Computed values

r2SCAN+U run on CuCo2F9 in C2 finished: density = 3.62 g/cm^3, formation energy with respect to competing phases = 25 meV/atom
r2SCAN run on Al4RhLaSi2 in P4/mmm finished: heat of formation = -0.68 eV per atom